DFT results

Task: estimate the r2SCAN meta-GGA result for Sc2IrIn in P4/mmm.
Answer: magnitude of the Ir quadrupole coupling constant 159 MHz and max. NQR freq. (Ir) 79.5 MHz

Task: estimate the r²SCAN + SOC result for Ni2PtZn in I-4m2, tetragonal.
Answer: magnetocrystalline anisotropy constant 0.79 MJ/m³, E_MCA 0.12 meV per magnetic atom, μ₀H_a 5.6 T, magnetic hardness parameter √(K/(μ₀M_s²)) 2.79 and BH_max limit 25 kJ/m³

Task: estimate the r²SCAN+rVV10 with HSE06 band edges result for interstitial Zn in HgZn2Te3 in Cc (remark: further charges may be stable).
Answer: trap level Et − Ev (0/2+) 0.74 eV and trap depth Ec − Et (0/2+) 0.69 eV

Q: What does r²SCAN+rVV10 give for BiCa5P2 in I4/mcm, tetragonal?
A: The E_f is -1.2 eV/atom.

Q: What does r2SCAN meta-GGA give for In3Pt2Y2 in C2/m, monoclinic?
A: The Vzz at the Pt nucleus is 6.68 ×10²¹ V/m² and the asymmetry parameter of the electric field gradient at Pt is 0.67.

Q: What does r2SCAN meta-GGA give for V4C2SbAs in P-6m2?
A: The max. magnon speed is 21 km/s.

Q: What does r²SCAN+U give for CuMn2O4 in Imma, orthorhombic?
A: The magnetic polarization J is 1.11 T.

Task: estimate the r²SCAN + SOC result for AsNi5 in C2/m, monoclinic.
Answer: magnetocrystalline anisotropy constant 0.52 MJ/m³, E_MCA 0.043 meV per magnetic atom, μ₀H_a 3.7 T, magnetic hardness parameter √(K/(μ₀M_s²)) 2.28 and BH_max limit 25 kJ/m³

Task: estimate the r2SCAN meta-GGA result for Au-197 Moessbauer spectrometry of AgAuHfTi in P4mm, tetragonal.
Answer: electric quadrupole splitting at the gold nucleus -1.98 mm/s, Vzz at the Au nucleus -18.7 ×10²¹ V/m² and asymmetry parameter of the electric field gradient at Au 0.00

Q: What does r²SCAN with HSE06 band edges give for a fluorine-on-oxygen antisite defect (FO) in CFK3O3 in R-3c, rhombohedral (in the growth that favours it most)?
A: The charge-state +1 formation energy (EF at the VB maximum) is -0.93 eV.

Task: estimate the r2SCAN meta-GGA result for AgMg3(CO3)4 in C2.
Answer: rms vibrational amplitude of C in the a direction at 298 K 0.075 Å, √⟨u_b²⟩ of C at 298 K 0.074 Å, rms vibrational amplitude of carbon in the c direction at 298 K 0.071 Å, rms vibrational amplitude of O in the a direction at 298 K 0.094 Å, √⟨u_b²⟩ of O at 298 K 0.086 Å and rms vibrational amplitude of oxygen in the c direction at 298 K 0.087 Å

Q: What does PBE0 give for a complex of strontium substituting for lanthanum and a missing oxygen atom (SrLa–VO) in rhombohedral perovskite AlLaO3 (remark: a level of Sr_La–v_O may be missing)?
A: The pair binding energy (Sr_La[0] + V_O[2+] → (Sr_La-V_O)[2+], energy cost of separating the pair) is 0.18 eV.

Q: What does r²SCAN+U give for F3O2Ti2 in Cc, monoclinic?
A: The E_f is -3.5 eV/atom.

Q: What does r2SCAN meta-GGA give for Cr2IrRh6 in C2/m, monoclinic?
A: The molecular-field ordering temperature is 387 K and the θCW is 384 K.

Q: What does r2SCAN meta-GGA give for a neutral missing niobium atom (VNb) in MnNb8 in I4/mmm, tetragonal (site 8i at 0.33 0 0, Nb-rich) (remark: ends as Mn on Nb's site beside a vacancy of Mn)?
A: The ΔEf is 2.2 eV.

Q: What does r²SCAN+rVV10 with HSE06 band edges give for the monolayer BiOI/ZrSiS interface (remark: this method failed a lab check: a barrier's change between two contacts, against spectra)?
A: The barrier height ΦBn is -0.068 eV.

Q: What does r²SCAN with HSE06 band edges give for interstitial oxygen (O_i) in Ca2O7Ta2 in C2/m, monoclinic (in the growth that favours it most)?
A: The charge-state +2 formation energy (EF at the VB maximum) is 0.53 eV.

Q: What does r2SCAN meta-GGA give for Ir-193 Moessbauer spectrometry of IrPZr in Pnma, orthorhombic?
A: The electric quadrupole splitting at the iridium nucleus is 0.56 mm/s, the Vzz at the Ir nucleus is 3.63 ×10²¹ V/m² and the asymmetry parameter of the electric field gradient at Ir is 0.08.

Q: What does r²SCAN + SOC give for MnMo5 in Cmmm, orthorhombic?
A: The magnetocrystalline anisotropy constant is 0.31 MJ/m³, the E_MCA is 0.18 meV per magnetic atom, the μ₀H_a is 2.8 T, the magnetic hardness parameter √(K/(μ₀M_s²)) is 2.25 and the BH_max limit is 16 kJ/m³.

Q: What does r²SCAN+rVV10 give for Li2HgGa2I6 in P-1?
A: The Vzz at the Hg nucleus is -81.5 ×10²¹ V/m² and the asymmetry parameter of the electric field gradient at Hg is 0.08.

Q: What does r²SCAN with HSE06 band edges give for Mg on Ga's site in Cu2GaAlO4 in P-3m1 (in the growth that favours it most) (remark: further charges may be stable)?
A: The formation energy with the Fermi level at midgap is -0.04 eV.

Task: estimate the r2SCAN meta-GGA result for Bi2DyIO4 in P4/mmm, tetragonal.
Answer: αh 2.94, hole polaron binding energy 120 meV and m_pol (holes) 2.3 m0

Q: What does r2SCAN meta-GGA give for B4Rh4Tb in P42/nmc, tetragonal?
A: The spectral width of the indefinite-permittivity range is 0.00 eV.

Q: What does r2SCAN meta-GGA give for Mg and Mo on each other's sites in wolframite-type MgMoO4 in P2/c (charge: 0)?
A: The formation energy of a close antisite pair is 3.88 eV.